KVCl$_{4}$ (I4$_{1}$/amd) by r2SCAN+U+rVV10 => in-plane (ab) electron effective mass 10 m_0, c-axis electron effective mass 2.2 m_0